Computed values

Compound & Symmetry & Case & Theory & Result \\
\hline
ordered In0.5Ga0.5P0.5Sb0.5 & P3m1, #156 & -3% biaxial strain in the (0001) plane & PBEsol & average DOS within approximately ±0.2 eV of the Fermi level 0.231 states/eV per atom; Fermi-surface average of vF 4.142 10⁵ m/s; E(ε) − E(0) 15.16 meV atom⁻¹; ⟨σ∥⟩ (tension positive) -2.925 GPa \\
RhPtCu4 & P4/mmm & - & optB86b-vdW & average DOS within approximately ±0.2 eV of the Fermi level 0.772 states/eV per atom \\
LaPdGe2Si & I4mm & - & AM05 & average DOS within approximately ±0.2 eV of the Fermi level 0.265 states/eV per atom \\
CuTlTe2 & I-42d, #122 & - & HSE06 & average DOS within approximately ±0.2 eV of the Fermi level 0.015 states/eV per atom \\
ScZrN & P-6m2, #187 & -0.75% biaxial strain in the (11-20) plane & PBEsol & average DOS within approximately ±0.2 eV of the Fermi level 0.360 states/eV per atom; E(ε) − E(0) 1.496 meV atom⁻¹; ⟨σ∥⟩ (tension positive) -2.122 GPa \\
WRu3 & P63/mmc & - & r2SCAN+rVV10 & average DOS within approximately ±0.2 eV of the Fermi level 1.013 states/eV per atom \\
CaLa2InS & P4/mmm & - & PBEsol+SOC & average DOS within approximately ±0.2 eV of the Fermi level 0.591 states/eV per atom \\
PtNiCuAl3 & P4mm, #99 & - & PBEsol & average DOS within approximately ±0.2 eV of the Fermi level 0.310 states/eV per atom \\